Calculated properties

Formula & System & Functional & Remark & Initial-state O 1s binding-energy shift (relative to its element's mean in the defect-free film) [eV] & Initial-state O 1s binding-energy shift (relative to the same atom without the defect) [eV] \\
\hline
a-InGaZnO$_{4}$ cooled at a rate of 3 × 10¹² K/s & O atom (neighbours Ga at 1.82 Å (which has 4 O), Ga at 1.84 Å (4 O), In at 2.23 Å (6 O); 2.35 Å from the defect) at interstitial H (charge -1; as H on metal; nearest metals Ga at 1.6 Å, Zn at 2.0 Å, Ga at 2.7 Å, Ga at 2.8 Å and Zn at 3.0 Å) & DFT-r2SCAN & not checked against measurements; a learned potential made the glass; usually not the lowest form at this charge; without the cell's charged background, about 0.2 eV higher per unit of positive charge; with the core hole its sign may differ & -0.22 & -1.21 \\